Calculated properties

Calculations on a-Ge$_{32}$As$_{27}$Te$_{27}$S$_{14}$ with r2SCAN with HSE06's shift (remark: a learned potential made the glass; this method failed a lab check: Tauc gap, between like materials) yield a calculated Tauc gap energy E$_T$ of 0.726 eV. With r2SCAN+rVV10, we obtain for amorphous B$_2$O$_3$/Al$_2$O$_3$-doped SiO$_2$ (17.5 mol% B$_2$O$_3$ and 3 mol% Al$_2$O$_3$) (remark: a learned potential made the glass) a density of 2.149 g/cm3, a Young modulus of 49.2 GPa, an average cation CN of 3.71, an average bond length d$_{avg}$ of 1.564 Å and an energy of formation from the elements of -2.87 eV atom⁻¹. Calculations on a-Zr$_{0.91}$Si$_{0.09}$O$_2$ with r2SCAN with HSE06's shift (remark: a learned potential made the glass) yield a calculated Tauc gap energy E$_T$ of 5.16 eV and a refractive index at 633 nm of 2.118. With DFT (r2SCAN), we obtain for a-GeO$_2$-SiO$_2$-La$_2$O$_3$ (30.5 mol% SiO$_2$ and 13 mol% La$_2$O$_3$, balance GeO$_2$) (remark: a learned potential made the glass) a DC dielectric constant of 9.75. With DFT (r2SCAN), we obtain for a-La$_2$O$_3$-ZrO$_2$-SiO$_2$ (42.9 mol% La$_2$O$_3$ and 12.9 mol% SiO$_2$, balance ZrO$_2$) (remark: a learned potential made the glass) a DC dielectric constant of 23.0. With DFT (r2SCAN), we obtain for amorphous Zr49Hf27La24 oxide (remark: a learned potential made the glass) a DC dielectric constant of 25.3. Calculations on amorphous As40Te49.2Se10.8 with hybrid DFT (HSE06) (remark: a learned potential made the glass) yield a calculated E$_g$ (without band tails) of 1.49 eV. Calculations on a-In$_2$O$_3$-SnO$_2$-MgO-Ga$_2$O$_3$ (25.2 mol% In$_2$O$_3$, 24.5 mol% MgO and 10.9 mol% Ga$_2$O$_3$, balance SnO$_2$) with r2SCAN+rVV10 (remark: a learned potential made the glass) yield a density of 6.016 g/cm3, a Young modulus of 118 GPa, an average cation CN of 5.45, an average bond length d$_{avg}$ of 2.074 Å and an energy of formation from the elements of -1.97 eV atom⁻¹. With r2SCAN+rVV10, we obtain for a-TiO$_2$-WO$_3$-Nb$_2$O$_5$ (29 mol% WO$_3$ and 7.5 mol% Nb$_2$O$_5$, balance TiO$_2$) (remark: a learned potential made the glass) a density of 4.626 g/cm3, a Young modulus of 69.4 GPa, an average cation CN of 5.31, an average bond length d$_{avg}$ of 1.900 Å and an energy of formation from the elements of -2.86 eV atom⁻¹. With r2SCAN+rVV10, we obtain for amorphous In78Sn17Ge5 oxide (remark: a learned potential made the glass) a density of 6.787 g/cm3, a Young modulus of 116 GPa, an average cation CN of 5.72, an average bond length d$_{avg}$ of 2.136 Å and an energy of formation from the elements of -1.79 eV atom⁻¹. With DFT (r2SCAN), we obtain for a-Al$_{0.55}$La$_{0.45}$O$_{1.04}$N$_{0.31}$ (remark: a learned potential made the glass) a DC dielectric constant of 18.8. Calculations on amorphous Ti70Nb30 oxide with r2SCAN with HSE06's shift (remark: a learned potential made the glass) yield a calculated Tauc gap energy E$_T$ of 4.13 eV and a refractive index at 633 nm of 2.312.